PbTiO3/LaScO3 on GdScO3(001) was studied in a dielectric-dependent hybrid with spin–orbit coupling (remark: this method failed a lab check: barrier for electrons), where its conduction band step from the first layer to the second layer equals 2.786 eV.
the ScNi$_2$Ga/ZnO(10$\bar{1}$0) contact was studied in r2SCAN meta-GGA, where its interface energy E$_{int}$ equals -2.56 J/m².
the Si–Sc$_{0.8}$Ti$_{0.2}$O$_{1.6}$ interface was studied in dielectric-dependent PBE0 (remark: a learned potential made the glass; this method failed its lab check), where its calculated E$_g$ (insulator) equals 5.537 eV.
I$\bar{4}$2d CdGeAs$_2$(100) covered by I$\bar{4}$2d ZnSnAs$_2$(100), coincidence cell 3 was studied in r²SCAN+rVV10 with HSE06 band edges (remark: not checked against measurements), where its valence band step from the substrate to the film equals 0.02 eV and its conduction band step from the substrate to the film equals 0.21 eV.